Computed values

Task: estimate the Stillinger-Weber (force field) result for Hg₅S₂Se₂Te (I4̄m2, no. 119).
Answer: elastic constant C44 23.23 GPa

Task: estimate the PET-OMat-S+D3(BJ) (machine-learned potential) result for AlScCl6 (R3).
Answer: elastic constant C44 4.19 GPa

Q: What does PET-MAD-S 1.6 (machine-learned potential) give for ScYAlN3 (P3m1)?
A: The elastic constant C44 is 128.8 GPa, the Poisson's ratio (Hill average) is 0.236, the longitudinal speed of sound in a polycrystal is 8.415 km/s, the transverse speed of sound in a polycrystal is 4.947 km/s and the elastic Debye temperature is 726.1 K.

Task: estimate the PBE+D3(BJ) result for CdI2-type vanadium dichloride (remark: not the ground state).
Answer: elastic constant C44 7.95 GPa, largest spin moment on one atom 2.633 μB and Poisson's ratio (Hill average) 0.266

Q: What does SevenNet-0 (machine-learned potential) give for SrBa₄O₅ (I4/mmm, no. 139)?
A: The elastic constant C44 is 31.75 GPa.

Task: estimate the PET-OMat-S (machine-learned potential) result for TiPt3Al2 (P-3m1).
Answer: elastic constant C44 33.40 GPa

Task: estimate the PBEsol+D3 result for Zn₄TeSe₃ (P4̄3m, no. 215).
Answer: elastic constant C44 30.90 GPa, Poisson's ratio (Hill average) 0.353, longitudinal speed of sound in a polycrystal 4.229 km/s, transverse speed of sound in a polycrystal 2.015 km/s and elastic Debye temperature 235.2 K

Q: What does SevenNet-l3i5 (machine-learned potential) give for Ni₃Co₃Cu₂ (P4mm, no. 99)?
A: The elastic constant C44 is 123.2 GPa, the Poisson's ratio (Hill average) is 0.331, the longitudinal speed of sound in a polycrystal is 5.958 km/s, the transverse speed of sound in a polycrystal is 2.997 km/s and the elastic Debye temperature is 449.0 K.

Q: What does PET-MAD-S 1.6 (machine-learned potential) give for WTiCN (R3m, no. 160)?
A: The elastic constant C44 is 170.8 GPa, the Poisson's ratio (Hill average) is 0.277, the longitudinal speed of sound in a polycrystal is 6.479 km/s, the transverse speed of sound in a polycrystal is 3.597 km/s and the elastic Debye temperature is 552.1 K.

Task: estimate the MACE-MPA-0 (machine-learned potential) result for Li₃Ca₃SbPAs (P6̄, no. 174).
Answer: elastic constant C44 38.44 GPa

Task: estimate the PET-OMAD-S (machine-learned potential) result for Nb₂TiN₃ (P3̄m1, no. 164).
Answer: elastic constant C44 188.8 GPa, Poisson's ratio (Hill average) 0.297, longitudinal speed of sound in a polycrystal 7.883 km/s, transverse speed of sound in a polycrystal 4.238 km/s and elastic Debye temperature 651.6 K

Q: What does DFT (r2SCAN) give for full-Heusler TaFe2Al (Fm-3m)?
A: The elastic constant C44 is 162.4 GPa, the Poisson's ratio (Hill average) is 0.226, the longitudinal speed of sound in a polycrystal is 6.577 km/s, the transverse speed of sound in a polycrystal is 3.914 km/s and the elastic Debye temperature is 554.2 K.

Task: estimate the MACE-MPA-0 (machine-learned potential) result for AlGa₂NP₂ (P3m1, no. 156) (lattice fixed to that of In₂AlNP₂).
Answer: elastic constant C44 30.23 GPa

Q: What does PET-OMat-S (machine-learned potential) give for CuAgRu (P3m1, no. 156)?
A: The elastic constant C44 is 44.85 GPa, the Poisson's ratio (Hill average) is 0.335, the longitudinal speed of sound in a polycrystal is 4.818 km/s, the transverse speed of sound in a polycrystal is 2.398 km/s and the elastic Debye temperature is 328.8 K.

Task: estimate the Stillinger-Weber (force field) result for HgCd₂S₃ (P3m1, no. 156).
Answer: elastic constant C44 32.01 GPa, Poisson's ratio (Hill average) 0.266, longitudinal speed of sound in a polycrystal 4.365 km/s, transverse speed of sound in a polycrystal 2.464 km/s and elastic Debye temperature 279.3 K

Task: estimate the MEAM (force field) result for Pd4Ni3 (R-3m).
Answer: elastic constant C44 52.25 GPa